Si$_{0.5}$Ge$_{0.5}$(100)-(2×1):Cl surface with one Cl bonded to each dimer atom, recoil ejection of GeCl from the surface, kick 50° from the outward normal at a random open azimuth to the group GeCl as a whole, which has 2 Ge-Ge and 1 Ge-Si bonds to the surface and whose Ge lies 2.05 Å below the highest atom, 1.22 nm² cell at 0 K, one trajectory after a recoil of 8.153 eV by r2SCAN molecular dynamics => instantaneous restoring force experienced by the GeCl moiety at time 216.6 fs 0.16 eV/Å, instantaneous restoring force experienced by the GeCl moiety at time 254.24 fs 0.59 eV/Å, instantaneous restoring force experienced by the GeCl moiety at time 293.99 fs 0.55 eV/Å, instantaneous restoring force experienced by the GeCl moiety at time 345.49 fs 0.24 eV/Å, instantaneous restoring force experienced by the GeCl moiety at time 405.11 fs 0.10 eV/Å